First-principles data

Compound, Space group, Case, Method, Remark, ΔE_f [eV]
ZrTi2Fe3, "P4/mmm, no. 123", "neutral Ti vacancy, 54-atom cell, from the pure elements", r2SCAN, doubtful, 4.28